Simulation summary

SnSb32O47 (P1) by r2SCANh -> density 5.49 g/cm³
SnV2Br6 (P2/m) by r2SCAN+rVV10 -> volume 29 Å³/atom
Mn2FeGaAl2 (Amm2) by r2SCAN -> density 5.90 g/cm³, energy above competing phases -2 meV/atom, cohesive energy 3.80 eV/atom, states at Fermi level 0.52 per eV per atom
Tb3Co2Ge3 (Cmcm) by r2SCAN (remark: 4f moments left out) -> largest atomic moment 1.33 μB, magnetisation 0.00 T, size of the spin polarisation at Fermi level 0.00 %, lead of parallel spins over the best other order -7 meV per magnetic atom
MnSiTe3 (P-31c) by r2SCAN -> density 5.39 g/cm³, energy above competing phases 114 meV/atom, cohesive energy 3.13 eV/atom, states at Fermi level 0.49 per eV per atom
In18MoN20 (Pmn21) by r2SCAN -> density 6.60 g/cm³, energy above competing phases 36 meV/atom, cohesive energy 3.80 eV/atom
antiperovskite rubidium auride oxide (Pm-3m) by r2SCAN+rVV10 -> density 4.81 g/cm³, cohesive energy 2.57 eV/atom
LiBaAgGeS4 (P-421m), S vacancy by the study of a defect in DD-RSH-CAM (with r2SCAN+rVV10's lattice and size correction) -> defect's donor level by DD-RSH-CAM, below the conduction-band bottom 2.46 eV, defect's acceptor level by DD-RSH-CAM, above the valence-band top 3.36 eV, distance of the anion vacancy's deepest level from a band edge, by DD-RSH-CAM 1.11 eV